First-principles data

We ran r2SCAN+rVV10 on a surface Si atom (bonded to 6 Ni, and to Si of the adsorbate; 1.4 Å below the adsorbate-free surface's top heavy atom) beside reacted SiH2 (split into SiH (on Ni and Si) and H (on Ni)) on bare, unpassivated NiSi(010) (space group No. 62, Pnma setting, b shortest) (θ = 0.89 nm⁻²) (remark: the thin slab distorts; the surface is metastable, as it has a lower form; other products may be lower) and found that its shortest bond length Si-Ni is 2.25 Å, its longest bond length Si-Ni is 2.43 Å and its bond length Si-Si (to the adsorbate) is 2.48 Å.